Calculated properties

compound & case & functional & remark & result \\
\hline
magnesium- and zirconium-codoped wurtzite Al$_{0.75}$Sc$_{0.25}$N, with 4.17% and 4.17% of cation sites occupied, respectively & zero external stress, random alloy modelled by one Al$_{32}$Sc$_{12}$Zr$_2$Mg$_2$N$_{48}$ SQS, no domain walls & r2SCAN+rVV10 & not checked against measurements & piezoelectric constant e33 2.41 C/m²; piezoelectric constant e31 -0.73 C/m²; piezoelectric constant e15 -0.29 C/m²; piezoelectric constant e31,f of a clamped film -2.14 C/m² \\
polar orthorhombic (Pca21) ZrO2 with Al on 6.25% of the cation sites and compensating vacancies on 1.56% of the O sites & (111) film at +2% biaxial strain, one quasi-random Zr30Al2O63 cell, single domain, axis 1 the long one and 3 along the polarization as counted from fluorite & DFT-LDA & not checked against measurements; functionals disagree widely & piezoelectric constant e33 -1.42 C/m² \\
polar orthorhombic HfO$_2$ (space group 29) with cation-site Gd at 6.25% and compensating O vacancies on 1.56% of the O sublattice & ε$_{biax}$ = +2%, (111) film, one Hf$_{30}$Gd$_2$O$_{63}$ SQS, monodomain, axes: 1 long, 3 along P (P = 0 in fluorite) & DFT-LDA & not checked against measurements & piezoelectric constant e33 -1.35 C/m²; piezoelectric constant e31 -1.69 C/m²; piezoelectric constant e32 -1.52 C/m²; piezoelectric constant e15 -0.23 C/m²; piezoelectric constant e24 0.74 C/m² \\
polar orthorhombic Hf$_{0.5}$Zr$_{0.5}$O$_2$ (space group 29) with cation-site Ga at 6.25% and compensating O vacancies on 1.56% of the O sublattice & ε$_{biax}$ = -1%, (111) film, one Hf$_{15}$Zr$_{15}$Ga$_2$O$_{63}$ SQS, monodomain, axes: 1 long, 3 along P (P = 0 in fluorite) & r2SCAN meta-GGA & not checked against measurements & piezoelectric constant e33 -1.56 C/m²; piezoelectric constant e31 -1.64 C/m²; piezoelectric constant e32 -1.96 C/m²; piezoelectric constant e15 -0.27 C/m²; piezoelectric constant e24 0.92 C/m² \\
polar orthorhombic Hf$_{0.75}$Zr$_{0.25}$O$_2$ (space group 29) with cation-site La at 6.25% and compensating O vacancies on 1.56% of the O sublattice & fully relaxed, one Hf$_{23}$Zr$_7$La$_2$O$_{63}$ special quasirandom structure (SQS), single-domain, x_1 along the long axis and x_3 along P, with P referenced to fluorite & r2SCAN+rVV10 & not checked against measurements & piezoelectric constant e33 -1.48 C/m²; piezoelectric constant e31 -1.57 C/m²; piezoelectric constant e32 -1.60 C/m²; piezoelectric constant e15 -0.28 C/m²; piezoelectric constant e24 0.62 C/m² \\
wurtzite GaN alloyed with Lu at 16.7% of the cation sites & (0001) growth plane, 0% biaxial strain, one quasi-random Ga$_{40}$Lu$_8$N$_{48}$ simulation cell, free of domain walls & r2SCAN+rVV10 & not checked against measurements & piezoelectric constant e33 1.26 C/m²; piezoelectric constant e31 -0.52 C/m²; piezoelectric constant e15 -0.30 C/m²; piezoelectric constant e31,f of a clamped film -1.01 C/m² \\
wurtzite GaN alloyed with Yb at 16.7% of the cation sites & zero external stress, random alloy modelled by one Ga$_{40}$Yb$_8$N$_{48}$ SQS, no domain walls & r2SCAN meta-GGA & not checked against measurements & piezoelectric constant e33 1.24 C/m²; piezoelectric constant e31 -0.51 C/m²; piezoelectric constant e15 -0.29 C/m²; piezoelectric constant e31,f of a clamped film -0.99 C/m² \\
wurtzite Al0.75Sc0.25N with Ga on 33.3% of the cation sites & stress-free, one quasi-random Al20Ga16Sc12N48 cell, single domain & r2SCAN+rVV10 & not checked against measurements & piezoelectric constant e33 1.84 C/m²; piezoelectric constant e31 -0.63 C/m²; piezoelectric constant e15 -0.28 C/m²; piezoelectric constant e31,f of a clamped film -1.50 C/m² \\
wurtzite GaN with B on 16.7% of the cation sites & (0001) film at 0% biaxial strain, one quasi-random Ga40B8N48 cell, single domain & DFT (PBEsol) & not checked against measurements; functionals disagree widely & piezoelectric constant e33 -0.34 C/m² \\
polar orthorhombic HfO$_2$ (space group 29) with cation-site Sb at 18.8% and compensating O vacancies on 4.69% of the O sublattice & fully relaxed, one Hf$_{26}$Sb$_6$O$_{61}$ special quasirandom structure (SQS), single-domain, x_1 along the long axis and x_3 along P, with P referenced to fluorite & HSE06 hybrid DFT & not checked against measurements & piezoelectric constant e33 -0.91 C/m²; piezoelectric constant e31 -2.03 C/m²; piezoelectric constant e32 -1.15 C/m²; piezoelectric constant e15 -0.55 C/m²; piezoelectric constant e24 0.26 C/m² \\
Pca21-phase ZrO$_2$ doped with 12.5% Y and 6.25% Ti (cation-site basis) and containing 3.12% compensating O vacancies (O-site basis) & fully relaxed, one Zr$_{26}$Y$_4$Ti$_2$O$_{62}$ special quasirandom structure (SQS), single-domain, x_1 along the long axis and x_3 along P, with P referenced to fluorite & DFT (PBEsol) & not checked against measurements; the polar phase is strongly distorted & piezoelectric constant e33 -0.54 C/m²; piezoelectric constant e31 -0.30 C/m²; piezoelectric constant e32 -0.57 C/m²; piezoelectric constant e15 0.03 C/m²; piezoelectric constant e24 0.86 C/m² \\
wurtzite Al0.75Sc0.25N with Zr on 6.25% of the cation sites and compensating vacancies on 2.08% of the cation sites & (0001) film at +1% biaxial strain, one quasi-random Al32Sc12Zr3N48 cell, single domain & DFT-LDA & not checked against measurements & piezoelectric constant e33 3.39 C/m²; piezoelectric constant e31 -0.75 C/m²; piezoelectric constant e15 -0.17 C/m²; piezoelectric constant e31,f of a clamped film -3.35 C/m² \\
polar orthorhombic Hf$_{0.5}$Zr$_{0.5}$O$_2$ (space group 29) with cation-site B at 12.5% and compensating O vacancies on 3.12% of the O sublattice & fully relaxed, one Hf$_{14}$Zr$_{14}$B$_4$O$_{62}$ special quasirandom structure (SQS), single-domain, x_1 along the long axis and x_3 along P, with P referenced to fluorite & r2SCAN meta-GGA & not checked against measurements & piezoelectric constant e33 -0.96 C/m²; piezoelectric constant e31 -1.47 C/m²; piezoelectric constant e32 -0.76 C/m²; piezoelectric constant e15 -0.24 C/m²; piezoelectric constant e24 0.28 C/m² \\
wurtzite AlN alloyed with Y at 33.3% of the cation sites & (0001) growth plane, 0% biaxial strain, one quasi-random Al$_{32}$Y$_{16}$N$_{48}$ simulation cell, free of domain walls & DFT (PBEsol) & not checked against measurements & piezoelectric constant e33 2.23 C/m²; piezoelectric constant e31 -0.82 C/m²; piezoelectric constant e15 -0.42 C/m²; piezoelectric constant e31,f of a clamped film -2.11 C/m² \\
polar orthorhombic HfO$_2$ (space group 29) with cation-site Sc at 6.25% and compensating O vacancies on 1.56% of the O sublattice & ε$_{biax}$ = 0%, (111) film, one Hf$_{30}$Sc$_2$O$_{63}$ SQS, monodomain, axes: 1 long, 3 along P (P = 0 in fluorite) & DFT (PBEsol) & not checked against measurements & piezoelectric constant e33 -1.13 C/m²; piezoelectric constant e31 -1.34 C/m²; piezoelectric constant e32 -1.30 C/m²; piezoelectric constant e15 -0.19 C/m²; piezoelectric constant e24 0.66 C/m² \\
wurtzite GaN alloyed with Y at 16.7% of the cation sites & (0001) growth plane, -2% biaxial strain, one quasi-random Ga$_{40}$Y$_8$N$_{48}$ simulation cell, free of domain walls & r2SCAN+rVV10 & not checked against measurements & piezoelectric constant e33 0.90 C/m²; piezoelectric constant e31 -0.70 C/m²; piezoelectric constant e15 -0.51 C/m²; piezoelectric constant e31,f of a clamped film -1.05 C/m² \\
magnesium- and tantalum-codoped wurtzite AlN, with 8.33% and 4.17% of cation sites occupied, respectively & zero external stress, random alloy modelled by one Al$_{42}$Mg$_4$Ta$_2$N$_{48}$ SQS, no domain walls & DFT-LDA & not checked against measurements & piezoelectric constant e33 1.87 C/m²; piezoelectric constant e31 -0.66 C/m²; piezoelectric constant e15 -0.34 C/m²; piezoelectric constant e31,f of a clamped film -1.37 C/m² \\
zinc- and tin-codoped wurtzite AlN, with 25% and 25% of cation sites occupied, respectively & zero external stress, random alloy modelled by one Al$_{24}$Zn$_{12}$Sn$_{12}$N$_{48}$ SQS, no domain walls & r2SCAN+rVV10 & not checked against measurements & piezoelectric constant e33 1.36 C/m²; piezoelectric constant e31 -0.57 C/m²; piezoelectric constant e15 -0.39 C/m²; piezoelectric constant e31,f of a clamped film -1.00 C/m² \\
polar orthorhombic (Pca21) Hf0.75Zr0.25O2 with uncompensated vacancies on 6.25% of the O sites & stress-free, one quasi-random Hf24Zr8O60 cell, single domain, axis 1 the long one and 3 along the polarization as counted from fluorite & r2SCAN+rVV10 & not checked against measurements & piezoelectric constant e33 -1.86 C/m²; piezoelectric constant e31 -1.20 C/m²; piezoelectric constant e32 -1.43 C/m²; piezoelectric constant e15 -0.11 C/m²; piezoelectric constant e24 0.62 C/m² \\
magnesium- and tantalum-codoped wurtzite AlN, with 25% and 12.5% of cation sites occupied, respectively & (0001) growth plane, +1% biaxial strain, one quasi-random Al$_{30}$Mg$_{12}$Ta$_6$N$_{48}$ simulation cell, free of domain walls & r2SCAN+rVV10 & not checked against measurements & piezoelectric constant e33 2.39 C/m²; piezoelectric constant e31 -0.51 C/m²; piezoelectric constant e15 -0.20 C/m²; piezoelectric constant e31,f of a clamped film -1.84 C/m² \\
wurtzite GaN alloyed with Sc at 45.8% of the cation sites & zero external stress, random alloy modelled by one Ga$_{26}$Sc$_{22}$N$_{48}$ SQS, no domain walls & DFT-LDA & not checked against measurements & piezoelectric constant e33 2.40 C/m²; piezoelectric constant e31 -0.62 C/m²; piezoelectric constant e15 -0.24 C/m²; piezoelectric constant e31,f of a clamped film -2.49 C/m² \\
zinc- and hafnium-codoped wurtzite AlN, with 8.33% and 8.33% of cation sites occupied, respectively & (0001) growth plane, -1% biaxial strain, one quasi-random Al$_{40}$Zn$_4$Hf$_4$N$_{48}$ simulation cell, free of domain walls & DFT (PBEsol) & not checked against measurements & piezoelectric constant e33 1.66 C/m²; piezoelectric constant e31 -0.75 C/m²; piezoelectric constant e15 -0.40 C/m²; piezoelectric constant e31,f of a clamped film -1.36 C/m² \\
ZrO$_2$ (Pca2₁) doped with Ti at 6.25% of the cation sublattice & ε$_{biax}$ = +2%, (111) film, one Zr$_{30}$Ti$_2$O$_{64}$ SQS, monodomain, axes: 1 long, 3 along P (P = 0 in fluorite) & DFT (PBEsol) & not checked against measurements & piezoelectric constant e33 -1.86 C/m²; piezoelectric constant e31 -3.13 C/m²; piezoelectric constant e32 -2.42 C/m²; piezoelectric constant e15 -0.57 C/m²; piezoelectric constant e24 0.80 C/m² \\
zinc- and hafnium-codoped wurtzite GaN, with 16.7% and 16.7% of cation sites occupied, respectively & (0001) growth plane, +2% biaxial strain, one quasi-random Ga$_{32}$Zn$_8$Hf$_8$N$_{48}$ simulation cell, free of domain walls & r2SCAN+rVV10 & not checked against measurements & piezoelectric constant e33 2.24 C/m²; piezoelectric constant e31 -0.34 C/m²; piezoelectric constant e15 -0.17 C/m²; piezoelectric constant e31,f of a clamped film -1.37 C/m² \\